Simulation summary

| crystal | case | theory | remark | result |
|---|---|---|---|---|
| OH-terminated amorphous Ta$_2$O$_5$ (4.7 OH nm⁻²) | reaction O-[C3H9Si]* + MoO2Cl2 → O-MoOCl2(O[C3H9Si])* at a full inhibitor layer of (dimethylamino)trimethylsilane (bound by SiMe3(NMe2) + H* → SiC3H9* + C2H7N; 3.9 per nm²), less one molecule per cell,, 1.27 nm² cell, gas at 10 Pa | transition-state theory on HSE06-D3(BJ)//r2SCAN+rVV10 | not checked against measurements; one patch of a glass that a learned potential made; the product can fall back, so it assumes a further step that takes 1 s; the slab has a lower form; with estimated vibrations | log10(net TOF / s⁻¹) at 250 °C, without competing reactions -12.3; log10(net TOF / s⁻¹) at 400 °C, without competing reactions -10.1; log10(net TOF / s⁻¹) at 550 °C, without competing reactions -10.5 |
| OH-terminated amorphous Al$_2$O$_3$ (7.2 OH nm⁻²) | reaction O-H* + SnCl4 → O-SnCl3* + HCl, 1.11 nm² cell, gas at 10 Pa | transition-state theory on ωB97M-V//r2SCAN+rVV10 | r2SCAN+rVV10 missed its lab check on sticking probabilities; one patch of a glass that a learned potential made; other bonds change too; the adsorbed product is no minimum; the products lie above the transition state; the slab has a lower form | log10(net TOF / s⁻¹) at 150 °C, without competing reactions 2.9; log10(net TOF / s⁻¹) at 250 °C, without competing reactions 4.1; log10(net TOF / s⁻¹) at 350 °C, without competing reactions 4.1; log10(net TOF / s⁻¹) at 450 °C, without competing reactions 3.8 |
| bare TiN(100) | reaction [C4H3S]* + Ru(tmm)(CO)3 → [C4H3S]Ru(tmm)(CO)2* + CO (Ru(tmm)(CO)3 = tricarbonyl(trimethylenemethane)ruthenium) at a full inhibitor layer of thiophene (bound by thiophene → C4H3S* + ½ H2; 3.9 per nm²), less one molecule per cell,, 1.78 nm² cell, gas at 10 Pa | transition-state theory on optB88-vdW//r2SCAN+rVV10 | not checked against measurements; an unconfirmed saddle; other bonds change too; with estimated vibrations | log10(net TOF / s⁻¹) at 150 °C, without competing reactions -11.4; log10(net TOF / s⁻¹) at 250 °C, without competing reactions -7.6; log10(net TOF / s⁻¹) at 350 °C, without competing reactions -6.4 |
| amorphous Si3N4 with 4.3 NH2 and 4.3 NH per nm² | reaction N-H* + HfCl4 → N-HfCl3* + HCl at a full inhibitor layer of benzoic acid (bound by PhCOOH + NH2* → C7H5O2* + NH3; 4.3 per nm²), less one molecule per cell,, 1.16 nm² cell, gas at 10 Pa | transition-state theory on optB88-vdW//r2SCAN+rVV10 | not checked against measurements; its edge-sharing tetrahedra may be unusually reactive; one patch of a glass that a learned potential made; the slab has a lower form; with estimated vibrations | log10(net TOF / s⁻¹) at 150 °C, without competing reactions -13.2; log10(net TOF / s⁻¹) at 250 °C, without competing reactions -11.0; log10(net TOF / s⁻¹) at 350 °C, without competing reactions -9.5 |
| bare Ru(0001) | reaction Al(iBu)3 → C12H26Al* + H* (by C-H scission; Al(iBu)3 = triisobutylaluminium), 1.57 nm² cell, gas at 10 Pa | transition-state theory on rev-vdW-DF2//r2SCAN+rVV10 | this method missed its lab check on sticking probabilities; a lower path may exist; with estimated vibrations | log10(net TOF / s⁻¹) at 150 °C, without competing reactions 4.3; log10(net TOF / s⁻¹) at 250 °C, without competing reactions 4.2; log10(net TOF / s⁻¹) at 350 °C, without competing reactions 4.2; log10(net TOF / s⁻¹) at 450 °C, without competing reactions 4.1 |
| amorphous-like RuO$_2$ layer on Ru(0001) with 3.8 surface OH per nm² (modelling Ru's native oxide) | reaction [C2H3O2]* + Hf(NMe2)4 → NMe2* + [C2H3O2]Hf(NMe2)3* (Hf(NMe2)4 = tetrakis(dimethylamido)hafnium) at a full inhibitor layer of acetic acid (bound by AcOH + OH* → C2H3O2* + H2O; 3.8 per nm²), 1.57 nm² cell, gas at 10 Pa | transition-state theory on rev-vdW-DF2//r2SCAN+rVV10 | not checked against measurements; from a constrained structure, not a true saddle; its electronic state is in doubt; one patch of a glass that a learned potential made; other bonds change too; the product can fall back, so it assumes a further step that takes 1 s; with estimated vibrations | log10(net TOF / s⁻¹) at 150 °C, without competing reactions -4.1; log10(net TOF / s⁻¹) at 250 °C, without competing reactions -6.9; log10(net TOF / s⁻¹) at 350 °C, without competing reactions -8.7 |
| dried a-SiO$_2$ with strained, exposed Si sites and 1.4 free OH/nm² | reaction GeH4 → GeH3* + H* (with the H going to the surface's O, opening one of the surface's Si-O bonds), 1.45 nm² cell, gas at 10 Pa | transition-state theory on rev-vdW-DF2//r2SCAN+rVV10 | this method missed its lab check on sticking probabilities; one patch of a glass that a learned potential made; the slab has a lower form | log10(net TOF / s⁻¹) at 150 °C, without competing reactions -9.2; log10(net TOF / s⁻¹) at 250 °C, without competing reactions -7.1; log10(net TOF / s⁻¹) at 350 °C, without competing reactions -5.6; log10(net TOF / s⁻¹) at 450 °C, without competing reactions -4.9 |
| 4H-SiC(0001) slab with every top-layer silicon atom terminated by one OH group | reaction O-H* + MoO2Cl2 → O-MoO2Cl* + HCl, 0.98 nm² cell, gas at 10 Pa | transition-state theory on optB88-vdW//r2SCAN+rVV10 | r2SCAN+rVV10 missed its lab check on sticking probabilities; a higher saddle may lie on the way; a lower path may exist; on the hexagonally stacked one of this polytype's two terraces | log10(net TOF / s⁻¹) at 150 °C, without competing reactions -4.7; log10(net TOF / s⁻¹) at 250 °C, without competing reactions -4.3; log10(net TOF / s⁻¹) at 350 °C, without competing reactions -3.9; log10(net TOF / s⁻¹) at 450 °C, without competing reactions -3.6 |
| bare W(110) | reaction Mo(CO)6 → Mo(CO)6* (between the inhibitors) at a full inhibitor layer of 2,2,6,6-tetramethyl-3,5-heptanedione (enol) (bound by Hthd → C11H19O2* + ½ H2; 1.3 per nm²), 1.48 nm² cell, gas at 10 Pa | transition-state theory on rev-vdW-DF2//r2SCAN+rVV10 | not checked against measurements; from a constrained structure, not a true saddle; its electronic state is in doubt; the top may be a constrained point on the way into the layer; with estimated vibrations | log10(net TOF / s⁻¹) at 150 °C, without competing reactions -13.2; log10(net TOF / s⁻¹) at 250 °C, without competing reactions -11.1; log10(net TOF / s⁻¹) at 350 °C, without competing reactions -9.6 |
| Si(100)-(2×1), with one OH and one H on each dimer, and every OH on the same side of the row | reaction O-H* + MoO2Cl2 → O-MoOCl2(OH)*, 1.18 nm² cell, gas at 10 Pa | transition-state theory on rev-vdW-DF2//r2SCAN+rVV10 | this method missed its lab check on sticking probabilities; a higher saddle may lie on the way; an unconfirmed saddle; from a constrained structure, not a true saddle; the product can fall back, so it assumes a further step that takes 1 s; with estimated vibrations | log10(net TOF / s⁻¹) at 150 °C, without competing reactions -4.3; log10(net TOF / s⁻¹) at 250 °C, without competing reactions -6.1; log10(net TOF / s⁻¹) at 350 °C, without competing reactions -7.4; log10(net TOF / s⁻¹) at 450 °C, without competing reactions -8.3 |
| OH-terminated amorphous HfO$_2$ (6.7 OH nm⁻²) | reaction [C2H3O2]* + Hf(MeCp)2Me2 → Me* + [C2H3O2]Hf(MeCp)2Me* (Hf(MeCp)2Me2 = dimethylbis(methylcyclopentadienyl)hafnium) at a full inhibitor layer of acetic acid (bound by AcOH + OH* → C2H3O2* + H2O; 6.7 per nm²), 1.19 nm² cell, gas at 10 Pa | transition-state theory on r2SCAN+rVV10 | not checked against measurements; from a constrained structure, not a true saddle; one patch of a glass that a learned potential made; other bonds change too; the product can fall back, so it assumes a further step that takes 1 s; with estimated vibrations | log10(net TOF / s⁻¹) at 150 °C, without competing reactions -27.3; log10(net TOF / s⁻¹) at 250 °C, without competing reactions -25.2; log10(net TOF / s⁻¹) at 350 °C, without competing reactions -23.8 |
| Mo (110), bare | reaction [C5H14NSi]* + GaCl3 → Cl* + [C5H14NSi]GaCl2* at a full inhibitor layer of (dimethylamino)trimethylsilane (bound by SiMe3(NMe2) → SiC5H14N* + ½ H2; 2.0 per nm²), 1.54 nm² cell, gas at 10 Pa | transition-state theory on r2SCAN+rVV10 | not checked against measurements; an upper limit; other bonds change too; with estimated vibrations | log10(net TOF / s⁻¹) at 150 °C, without competing reactions 4.3; log10(net TOF / s⁻¹) at 250 °C, without competing reactions 4.2; log10(net TOF / s⁻¹) at 350 °C, without competing reactions 4.2 |
| (3 NH$_2$ + 1 NH$_3$) per 4 top Al atoms on AlN(0001) | reaction N-H* + HfCpCl3 → N-Hf(C5H5)Cl2* + HCl (HfCpCl3 = trichloro(cyclopentadienyl)hafnium), 1.00 nm² cell, gas at 10 Pa | transition-state theory on HSE06-D3(BJ)//r2SCAN+rVV10 | r2SCAN+rVV10 missed its lab check on sticking probabilities; the adsorbed by-product has given its proton to another atom; the polar slab has an unscreened field | log10(net TOF / s⁻¹) at 150 °C, without competing reactions -6.5; log10(net TOF / s⁻¹) at 250 °C, without competing reactions -5.9; log10(net TOF / s⁻¹) at 350 °C, without competing reactions -5.4; log10(net TOF / s⁻¹) at 450 °C, without competing reactions -5.1 |
| Cu (111), bare | reaction [C2H3O2]* + Ru(EtCp)2 → EtCp* + [C2H3O2]Ru(EtCp)* (Ru(EtCp)2 = bis(ethylcyclopentadienyl)ruthenium) at a full inhibitor layer of acetic acid (bound by AcOH → C2H3O2* + ½ H2; 6.7 per nm²), 1.48 nm² cell, gas at 10 Pa | transition-state theory on rev-vdW-DF2//r2SCAN+rVV10 | not checked against measurements; a surface atom is drawn up, over an unknown barrier; from a constrained structure, not a true saddle; the final products' energy is unknown; with estimated vibrations | log10(net TOF / s⁻¹) at 150 °C, without competing reactions -48.7; log10(net TOF / s⁻¹) at 250 °C, without competing reactions -39.5; log10(net TOF / s⁻¹) at 350 °C, without competing reactions -33.2 |
| hydroxylated m-ZrO$_2$($\bar{1}$11) surface (4.5 bridging OH/nm²) | reaction O-H* + Ru(EtCp)2 → O-Ru(EtCp)* + EtCpH (Ru(EtCp)2 = bis(ethylcyclopentadienyl)ruthenium) at a full inhibitor layer of acetylacetone (enol) (bound by Hacac + OH* → C5H7O2* + H2O; 3.0 per nm²), 1.33 nm² cell, gas at 10 Pa | transition-state theory on HSE06-D3(BJ)//r2SCAN+rVV10 | not checked against measurements; from a constrained structure, not a true saddle; the final products' energy is unknown; with estimated vibrations | log10(net TOF / s⁻¹) at 150 °C, without competing reactions -62.1; log10(net TOF / s⁻¹) at 250 °C, without competing reactions -50.6; log10(net TOF / s⁻¹) at 350 °C, without competing reactions -42.7 |